{"compound": "CaAgSn3", "space_group": "I4mm, No. 107", "method": "PBEsol+U", "density of states within about 0.2 eV of the Fermi energy [states/eV per atom]": 0.362}
{"compound": "FrPtF6", "space_group": "R-3m, No. 166", "system": "ε_biax = +2% in the (0001) plane, all other strains zero", "method": "HSE03", "density of states within about 0.2 eV of the Fermi energy [states/eV per atom]": 0.697, "strain energy per atom [meV/atom]": -0.479, "⟨σ_∥⟩ (tension positive) [GPa]": 0.160}
{"compound": "HfZrPb", "space_group": "P4/nmm, No. 129", "system": "keeping the HfZrSn lattice", "method": "DFT-PBEsol", "density of states within about 0.2 eV of the Fermi energy [states/eV per atom]": 0.668}
{"compound": "ordered Zr0.5Ti0.5Te2", "space_group": "P2/m, No. 10", "system": "sheared by +1.8% between the [010] and [100] axes", "method": "rev-vdW-DF2", "remark": "doubtful", "density of states within about 0.2 eV of the Fermi energy [states/eV per atom]": 0.370}
{"compound": "CaPtSi2", "space_group": "P63/mmc", "system": "on the lattice of CaNiSi2", "method": "r2SCAN+rVV10", "density of states within about 0.2 eV of the Fermi energy [states/eV per atom]": 0.355}
{"compound": "PtCu2", "space_group": "P-3m1, No. 164", "method": "r2SCAN+rVV10+SOC", "density of states within about 0.2 eV of the Fermi energy [states/eV per atom]": 0.343, "avg. Fermi velocity v_F [10⁵ m/s]": 8.211}
{"compound": "TiZn3", "space_group": "P63/mmc, No. 194", "method": "hybrid DFT (HSE06)", "density of states within about 0.2 eV of the Fermi energy [states/eV per atom]": 0.341}
{"compound": "ordered PtIn0.5Ga0.5", "space_group": "P4/mmm, No. 123", "method": "vdW-DF-cx", "density of states within about 0.2 eV of the Fermi energy [states/eV per atom]": 0.397}
{"compound": "NbCu3", "space_group": "P4/nmm, No. 129", "system": "keeping the NbAu3 lattice", "method": "r2SCAN+SOC", "density of states within about 0.2 eV of the Fermi energy [states/eV per atom]": 0.690}
{"compound": "WRh4", "space_group": "I4/mmm", "method": "DFT (LDA)", "density of states within about 0.2 eV of the Fermi energy [states/eV per atom]": 1.072}
{"compound": "CaCu2Sn", "space_group": "P4/mmm, No. 123", "system": "keeping the CaPd2Sn lattice", "method": "r2SCAN+SOC", "density of states within about 0.2 eV of the Fermi energy [states/eV per atom]": 0.416, "avg. Fermi velocity v_F [10⁵ m/s]": 7.798}
{"compound": "TiNb2Sb", "space_group": "P42/mmc, No. 131", "method": "DFT (r2SCAN)", "density of states within about 0.2 eV of the Fermi energy [states/eV per atom]": 1.179}